First-principles data

At the CCSD(T)//ωB97X-D3(BJ) level, the dipolar dissociation (DD) channel e⁻ + WCl4Br → Cl⁻ + [WCl3Br]⁺ + e⁻ (gas phase) (remark: not checked against measurements; some of this molecule's thresholds have a large triples correction) shows a thermochemical threshold at 0 K of 7.23 eV.